First-principles data

DFT (r2SCAN) run on La4Al6O15 (space group C2/c) finished: average Bader charge of La = 2.23 e, average Bader charge of Al = 2.55 e, average Bader charge of O = -1.61 e
r²SCAN+rVV10 run on RbKBr2 (space group R-3m) finished: average Bader charge of Rb = 0.83 e, average Bader charge of K = 0.84 e, average Bader charge of Br = -0.84 e